Formula & Symmetry & Case & Method & Calculated bandgap [eV] \\
\hline
Cu2ZnPbS4 & I-4 & - & DFT (r2SCAN) & 0.0 \\
potassium hafnium tantalum oxide (K$_{2}$HfTaO$_{6}$) & Fm$\bar{3}$m & - & DFT (r2SCAN) & 0.0 \\
TaAl2 & Cmcm & - & DFT (LDA) & 0.0 \\
ZnCd2Al3Bi3Se3 & Cm & on the lattice of ZnCd2Al3Bi3Te3 & DFT (r2SCAN) & 0.0 \\